Computed values

| compound | system | method | remark | result |
|---|---|---|---|---|
| clean c-TaN(100) with a distorted structure | surface Ta atom (bonded to 5 N, and to Cl of the adsorbate; 0.7 Å below the adsorbate-free surface's top heavy atom; one of 2 alike) beside intact adsorbed MoCl5, coverage 0.65 per nm² | r²SCAN ΔSCF on r²SCAN+rVV10 geometries | its lab check passed, but had no case like this; the thin slab distorts; the surface is metastable, as it has a lower form; may be in another magnetic state; the slab is probably too thin, so it may be 0.4 eV off | ΔBE(Ta 4f7/2) vs. the substrate peak 0.03 eV; initial-state component of the Ta 4f7/2 binding energy shift with respect to the substrate line -0.05 eV; final-state term of ΔEB(Ta 4f7/2) relative to the substrate peak 0.08 eV |
| bare GaN(10-10) | Ta atom (bonded to 5 Cl, and to 2 N of the surface) of intact adsorbed TaCl5, coverage 1.01 per nm² | HSE06 ΔSCF on r²SCAN+rVV10 geometries | not checked against measurements; partly dissociated, with a bond stretched by over 18%; less sure, as electrons probably drifted into a level that the hole pulls down; less sure for a transition metal in a compound | ΔBE(Ta 4f7/2) vs. gas-phase TaCl5 (reference Ta bonded to 5 Cl) -2.47 eV |
| HfO2 (amorphous, 6.7 surface OH per nm²) | Ta atom (in C12H29N3Ta; bonded to 3 N, and to 2 O of the surface) of the adsorbed product of the step O-H* + Ta(NtBu)(NEt2)3 → O-Ta(NtBu)(NEt2)2* + HNEt2, coverage 0.84 per nm² | r²SCAN ΔSCF on r²SCAN+rVV10 geometries | not checked against measurements; one small patch, and a learned potential made the glass; the product may have lower forms; less sure for a transition metal in a compound | core-level Ta 4f7/2 binding-energy shift (relative to Ta bonded to 4 N in gaseous Ta(NtBu)(NEt2)3) -0.27 eV; initial-state part of the Ta 4f7/2 shift (relative to Ta bonded to 4 N in gaseous Ta(NtBu)(NEt2)3) 0.44 eV; final-state (screening) part of the Ta 4f7/2 shift (relative to Ta bonded to 4 N in gaseous Ta(NtBu)(NEt2)3) -0.71 eV |